Calculated properties

When Zn(C2H5)2 adsorbed on Mo(110) with an I precoverage of 5.3 nm⁻² (1.12 nm² of surface per periodic cell) is calculated with rev-vdW-DF2, the d_min(Zn–Mo), adsorbate Zn to surface Mo is 2.68 angstrom, the d_min(C–Mo), adsorbate C to surface Mo is 2.69 angstrom, the length of the longest Zn-C bond within the adsorbed species is 2.07 angstrom and the d_max(C-C) within the adsorbate is 1.54 angstrom.